DFT results

Crystal & System & Method & Remark & Result \\
\hline
clean copper (111) surface & ordered monolayer of the carboxylic acid C3H6O2 (R-COOH → RCOO* + ½ H2, R = ethyl), 5.21 molecules per nm², 2 per cell & BEEF-vdW on rev-vdW-DF2 geometries & not checked against measurements & grafting energy per molecule from the vapour onto the ungrafted surface (favourable when negative) -0.41 eV; work function of the unfunctionalized surface 4.99 eV \\
clean alpha-Al$_{2}$O$_{3}$ (0001) & ordered monolayer of the phosphonic acid C12H27O3P (R-PO(OH)2 → RPO3H* + H*, R = dodecyl, H* on a surface anion), 2.56 molecules per nm², 1 per cell & BEEF-vdW on rev-vdW-DF2 geometries & not checked against measurements; protons moved, so the layer isn't quite the equation's product; includes a rearrangement of the surface & grafting energy per molecule from the vapour onto the ungrafted surface (favourable when negative) -4.67 eV \\